Computed values

| compound | symmetry | system | method | remark | result |
|---|---|---|---|---|---|
| Sc2GeSiO7 | Cm | - | SevenNet-0+D3(BJ) (machine-learned potential) | - | incompressibility 140 GPa |
| Sn₄Se₃S₅ | #8 | - | PET-OMat-S+D3(BJ) (machine-learned potential) | - | formation energy from the elements -0.5 eV atom⁻¹ |
| Pt₃Cd | #221 | - | DFT (r2SCAN) | - | average DOS within approximately ±0.4 eV of the Fermi level 0.778 states/eV per atom |
| NiZnS₄ | #14 | (010)-oriented surface, 8.6-Å-thick slab | DFT (r2SCAN) | - | E_surf 0.3 J m-2 |
| Pd₂SeS₃ | #7 | - | DFT (PBEsol) | - | average DOS within approximately ±0.4 eV of the Fermi level 0.154 states/eV per atom |
| PdNiGeSi | #31 | (100)-oriented surface, 6.9-Å-thick slab | SevenNet-0 (machine-learned potential) | - | E_surf 0.9 J m-2 |
| normal spinel zinc orthostannate | #227 | N_O, 12.5% N substitution | B3LYP | doubtful | computed largest energy gap near the Fermi level 0.419 eV |
| Pb₂SSe | #156 | (11-20)-oriented surface, 10.1-Å-thick slab | DFT (PBEsol) | - | E_surf 0.2 J m-2 |
| zinc germanium nitride (ZnGeN₂) | #156 | (11-20)-oriented surface, 9.6-Å-thick slab | revPBE | - | electron affinity χ 4.9 eV |
| FeVO4 | Cmcm | Sn substituting for V, 1 in 6 | DFT (PBE) | not the ground state | unit-cell parameter a 5.709 angstrom; lattice constant b 8.394 angstrom; c 6.213 angstrom; average distance from the dopant site to its 4 nearest neighbors 1.967 angstrom; ΔV_atom/V_atom 0.480 % |
| Ge₃Si | #186 | (10-10)-oriented surface, film thickness: 10.2 Å, termination: H | HSE06@PBE | - | IP 4.8 eV |
| Ag₃Zn | #221 | (111)-oriented surface, 4.6-Å-thick slab | PBE+SOC | - | average DOS within approximately ±0.2 eV of the Fermi level 0.342 states/eV per atom |